| Crystal | Space group | Functional | Unit-cell edge length a [Å] | Cell length b [Å] | Lattice parameter c [Å] | ρ [g/cm³] | Mean nearest-neighbour distance [Å] | Angle β between the conventional lattice vectors a and c [degrees] |
|---|---|---|---|---|---|---|---|---|
| AlVO4 (aluminum orthovanadate) | #12 | r²SCAN | 11.66 | 3.601 | 6.371 | 3.701 | 1.755 | 107.9 |